LAK on r2SCAN geometries gives an O atom (bonded to 1 In, 1 Ga and 2 Zn; 2.82 Å from the defect) (the higher in coupling of 2 such) at an O vacancy holding one H (charge -1; as H on metal; the missing O was bonded to 1 In, 1 Ga and 2 Zn; nearest metals Ga at 1.2 Å, Ga at 1.7 Å, Ga at 2.8 Å, Zn at 3.0 Å and In at 3.3 Å) in InGaZnO$_4$ (amorphous, quench rate = 3 K/ps) (remark: such values missed their lab check; a learned potential made the glass; it may ionize in a larger cell; metals trap two of the electrons, and in HSE06 such forms are almost never as stable as charge +1) a quadrupole coupling C_Q of ¹⁷O of 3.45 MHz.
r²SCAN predicts that an O atom (bonded to 3 In at 2.10 to 2.14 Å) in amorphous multicomponent oxide with In, Ga and Zn cations in a mole ratio of 3:2:1 (undefected host, quenched structure no. 1) (remark: such values missed their lab check; a learned potential made the glass) has a quadrupole coupling C_Q of ¹⁷O of 5.33 MHz and a field-gradient asymmetry η of 0.24.
r²SCAN gives an O atom (bonded to 1 In and 2 Ga; 2.36 Å from the defect) at an O vacancy holding one H (charge +1; as H on metal; the missing O was bonded to 1 In and 3 Ga; nearest metals Ga at 1.6 Å, Ga at 2.3 Å, In at 2.4 Å, Ga at 2.5 Å and Ga at 3.1 Å) in amorphous multicomponent oxide with In, Ga and Zn cations in a mole ratio of 1:3:2 (remark: such values missed their lab check; a learned potential made the glass) a quadrupole coupling C_Q of ¹⁷O of 5.83 MHz and a field-gradient asymmetry η of 0.38.
r2SCAN with semicore states predicts that an O atom (bonded to 1 In and 2 Ga at 1.85 to 2.13 Å) in amorphous In-Ga-Zn oxide (In:Ga:Zn = 1:1:2) (defect-free, quenched sample 1) (remark: such values missed their lab check; a learned potential made the glass) has a quadrupole coupling C_Q of ¹⁷O of 5.33 MHz.